First-principles data

| formula | symmetry | system | theory | remark | result |
|---|---|---|---|---|---|
| dissociation of adsorbed CH3NCH2 to adsorbed CH3NCH and H on Sc/Si-terminated ScSi(010) (unit cell with c < a < b) | - | - | harmonic transition-state theory on r²SCAN+rVV10//rev-vdW-DF2 | the same calculation in rev-vdW-DF2 missed its lab check on barriers | log10 of the forward rate constant in s⁻¹ at 200 °C 6.0; log10 of the forward rate constant in s⁻¹ at 300 °C 7.3; log10 of the forward rate constant in s⁻¹ at 400 °C 8.2; log10 of the site-normalized backward rate constant in s⁻¹ at unit coverages, 300 °C 6.7; log10 of the reactive sticking coefficient at 300 °C 0.0 |
| Cu | Fm-3m | cleavage through a sheet of Zn on Cu sites in the (100) plane, 3.92 Zn per nm² or 1 per 4 primitive cells of the plane, neutral cell, cut between atomic planes 1.79 Å apart | r²SCAN+rVV10 on r²SCAN geometries | the same calculation in r2SCAN missed its lab check | E_seg per Zn atom (bulk → relaxed cleavage surface, negative values weaken cohesion) -0.31 eV; relative change in relaxed W_sep vs. the pure crystal -4.8 % |
| Si–O bond scission of Si(CH3)2–O by aqueous HF2⁻ in cyclic Si(CH3)2O(SiH2O) (cluster model for a low-dielectric-constant organosilicate) | - | 3 additional explicit H₂O, etchant at 1 mol L⁻¹, associative reaction path | ωB97M-V/SMD//B3LYP-D4 | this method missed its lab check; no saddle was found, so a constrained structure stands in for it | electronic energy of the second transition state (Si–O bond breaking) with respect to the isolated reactants -35.0 kJ/mol |
| hydroxylated hexagonal (wurtzite) ZnO(10-10) with terminal OH at 3.0, bridging OH at 3.0 and H2O at 3.0 per nm² | - | O atom (in C5H7O2; bonded to C, and to Zn of the surface; one of 2 alike) of reacted acetylacetone (enol) (split into C5H7O2 (on Zn) and H (on O)), adsorbed at an areal density of 0.75/nm² | HSE06 ΔSCF on r²SCAN+rVV10 geometries | not checked against measurements; other products may be lower | O 1s XPS chemical shift from O bound to C in gas-phase acetylacetone (Hacac) -1.22 eV |